Computed values

Compound  Symmetry  Case  Method  Remark  Result
tetragonal SnZnAs2  P-4m2  face: (0 0 1)  r2SCAN+rVV10  -  A({001})/A_total from the Wulff construction 17 %
monoclinic W8Cu7PbO32  C2  -  r2SCAN+U  the magnetic order is undecided  magnetic moment 0.02 μB per atom
Tl3Sc5O12  R3  (40-41) surface  r2SCAN  -  surface energy σ 0.93 J/m²
monoclinic ReTaO6  P21  -  BEEF-vdW  -  ρ_calc 6.74 g cm⁻³; formation energy with respect to competing phases 34 meV atom⁻¹